{"compound": "triclinic Cd3B2O6", "space_group": "No. 2", "system": "Cd_i^×, supercell size: 44 atoms, reference: pure elements", "method": "r2SCAN+D3(BJ)", "remark": "doubtful: it includes the strain energy of another functional's geometry", "E_f [eV]": 2.4}
{"compound": "BaCu2Al", "space_group": "R-3m", "method": "DFT (PBEsol)", "mean atomic volume [A^3/atom]": 22}
{"compound": "orthorhombic SrSO2", "space_group": "No. 41", "method": "r2SCAN meta-GGA", "hole effective mass mh* harmonically averaged over directions [m_e]": 1.687, "VRH shear modulus G [GPa]": 18.68, "Young's modulus E in the Hill approximation [GPa]": 50.74, "Poisson's ratio (Hill)": 0.358, "longitudinal sound velocity vl (polycrystalline) [km/s]": 4.691, "S-wave velocity of the polycrystalline material [km/s]": 2.204}
{"compound": "tetragonal Ir2AuSi2(101)", "space_group": "No. 139", "system": "10.4 Å thick", "method": "optB88-vdW", "remark": "doubtful: it includes the strain energy of another functional's geometry", "surface energy γ [J m⁻²]": 2.2}
{"compound": "tetragonal Sc2FeAg(110)", "space_group": "No. 123", "system": "8.8 Å thick", "method": "DFT-LDA", "remark": "doubtful", "surface energy γ [J m⁻²]": 1.7}
{"compound": "orthorhombic TiW3N4", "space_group": "No. 44", "system": "V_N^× (next to 2 Ti and 4 W), 32 atoms per supercell", "method": "r2SCAN meta-GGA", "mean outward displacement of first-shell atoms from the defect site [Å]": -0.009, "maximum host-atom displacement [Å]": 0.073}
{"compound": "Nb3V2C2N3", "space_group": "P3m1", "system": "neutral V vacancy (next to 3 C and 3 N), 40-atom cell", "method": "SCAN+rVV10", "mean density of states in a window of roughly ±0.4 eV centred on EF [states/eV per atom]": 0.411}
{"compound": "Ti4Ru5Ga", "space_group": "P4/mmm", "system": "Al substituting for Ga, 1 in 4", "method": "HSE06 hybrid DFT", "substitution energy [eV]": -0.7}